Calculated properties

According to PBEsol, Pb substituting for In in α′-Ag3In (Pm-3m) (1 in 8) has a lattice constant a of 4.155 Å, a mean distance from the doped site to its 12 nearest neighbours of 2.985 Å and a change in volume per atom of 1.251 %. At the r2SCAN+D3(BJ) level, the (001) surface of β-Ga2O3 (C2/m) (16.9 Å film) shows an electron affinity of 5.3 eV. In experiments on Ga2O3 (C2/m), the electron affinity is 4 eV (approximate). According to PET-OMAD-S (machine-learned potential), Cu4Bi3SbS8 (Pm) has a formation energy of -0.3 eV per atom. According to PBEsol, Ga6P5N (P31m) has a Vickers hardness (empirical estimate) of 8.574 GPa, a longitudinal speed of sound in a polycrystal of 6.212 km/s, a transverse speed of sound in a polycrystal of 3.580 km/s and an elastic Debye temperature of 448.8 K. At the PET-OMAD-S (machine-learned potential) level, Si5CGe4 (R3m) shows a bulk modulus of 88 GPa. At the LDA level, a two-dimensional structure of PbSb2Te4 (R-3m) (2 layers) shows an ionization energy of 5.0 eV. According to PBEsol, the (001) surface of rock-salt HfN (Fm-3m) (6.7 Å film) has a density of states within about 0.2 eV of the Fermi level of 0.319 states/eV per atom. According to r2SCAN+D4, the (100) face of α-calcium hydride (5.9 Å film) has an electron affinity of 2.1 eV. According to PBE, V_Nb^{×} in Zr2NbMoN4 (Pmm2) (32-atom cell, from the pure elements) (remark: doubtful: it includes the strain energy of another functional's geometry) has a formation energy of 0.6 eV. According to r²SCAN, the (110) surface of SnGe (F-43m) (10.8 Å film, hydrogen-capped) (remark: doubtful: it includes the strain energy of another functional's geometry) has a surface energy relative to the bulk and H2 molecules of 0.447 J/m². According to PET-MAD-S 1.6 (machine-learned potential), In3Ga2AsSb4 (Cm) has a volume of 31 Å³ per atom. According to PET-OMat-S (machine-learned potential), the (11-20) surface of Ga2NAs (P3m1) (7.3 Å film) has a surface energy of 0.0 J/m². At the rev-vdW-DF2 level, the (100) face of Co2GeSi (P21) (9.1 Å film) shows a computed band gap of 0.0 eV. At the rev-vdW-DF2 level, a two-dimensional structure of graphite (carbon) (P63/mmc) (1 layer) shows a cleavage energy of 0.4 J/m². According to PBEsol, the (10-10) surface of Cu2InAlO4 (P-3m1) (13.3 Å film) has a surface energy of 0.5 J/m². According to RPBE, the (110) surface of SrHg (Pm-3m) (8.5 Å film) has a surface energy of 0.7 J/m². According to HSE06@PBE, a two-dimensional structure of HfSn2SSe5 (Cm) (2 layers) has a computed band gap of 0.9 eV. At the HSE06@PBE level, a sheet of As2Se3 (P21/c) (3 layers) shows a computed smallest direct gap of 1.810 eV. Measurements on bulk As2Se3 (phase not stated) find a smallest direct gap of 2.0 eV (single crystal, 300 K, optical absorption). At the AM05 level, the (11-20) face of CuNbO3 (R-3c) (5.1 Å film) (remark: doubtful: it includes the strain energy of another functional's geometry) shows a surface energy of 0.8 J/m². According to PET-OMat-S (machine-learned potential), In5Al3AsPSb6 (Pm) has a volume of 32 Å³ per atom. At the r²SCAN level, the (100) face of IrPtGeSi (Pmn21) (5.4 Å film) shows a mean distance to the nearest neighbour of 2.389 Å, a distance between the film's outermost nuclei of 3.817 Å and a shortest distance between two atoms of 2.312 Å. At the PBEsol level, the (110) face of full-Heusler FeCo2Si (3.9 Å film) shows a density of states within about 0.2 eV of the Fermi level of 0.813 states/eV per atom, a spin polarisation near the Fermi level of -27.63 % and a largest spin moment on one atom of 2.846 μB. According to RPBE, marcasite iron ditelluride (remark: doubtful: it includes the strain energy of another functional's geometry) has a formation energy of -0.1 eV per atom. In experiments on it, the formation enthalpy is -17.2 kcal/mol, or -0.249 eV/atom (298 K). At the r²SCAN level, the (10-10) surface of In3AlGa2N6 (P31m) (15.2 Å film) shows an electron affinity of 4.5 eV. At the rev-vdW-DF2 level, cerium nickel borocarbide (I4/mmm) shows a density of states within about 0.2 eV of the Fermi level of 0.997 states/eV per atom. According to SCAN, Sn3Si3Ge2 (Cm) has a volume of 26 Å³ per atom. At the rev-vdW-DF2 level, a two-dimensional structure of TaWS2Te2 (Cm) (2 layers) (remark: doubtful) shows a work function of 5.7 eV. At the r²SCAN level, Mn_Ni (next to 4 Ge, 4 Pd and 2 Si) in Pd2Ni2SiGe3 (Pm) (under +3% of biaxial strain in the (001) plane (on the ordered crystal's own axes), 12.5% Mn) shows a density of states within about 0.4 eV of the Fermi level of 0.303 states/eV per atom, a spin polarisation near the Fermi level of -9.01 %, a net spin moment of the cell of 2.587 μB and a largest spin moment on one atom of 2.784 μB. According to PBE, MnFeNi2 (Pmmm) has a formation energy of 0.0 eV per atom. At the PBE level, Ge3Si3N8 (Cc) shows a computed widest gap near the Fermi level of 3.074 eV and a computed gap between filled and empty levels of 3.074 eV. At the optB88-vdW level, ZnCu2O3 (Pmmn) shows a density of states within about 0.4 eV of the Fermi level of 0.361 states/eV per atom. According to HSE06@PBE, the (11-20) face of Sn2GeSeTe2 (P3m1) (8.5 Å film) has an ionization energy of 4.7 eV.